- α-magnesium hydride: HSEsol calculated widest gap in the density of states around EF 4.671 eV, calculated HOMO-LUMO gap 4.671 eV
- Ga₄As₃N (P-43m, no. 215): revPBE (remark: doubtful: it includes the strain energy of another functional's geometry) enthalpy of mixing ΔH_mix from the F-43m end members GaAs and GaN 201.1 meV/atom